- 4H-SiC, $\mathrm{Be_{C}}$ defect, 4H polytype, charge +3, spin 1/2, on the quasi-cubic site of C, about C1 symmetry, nucleus: Si with 3 C at 1.84 to 1.93 Å and 1 Be at 2.37 Å, 3.15 Å from the atom with the most spin: PBEsol on HSE06 geometries (remark: the isotropic part lacks core polarization) isotropic ²⁹Si hyperfine coupling a -56.7 MHz, axial ²⁹Si hyperfine coupling b (A∥ = a + 2b) -7.67 MHz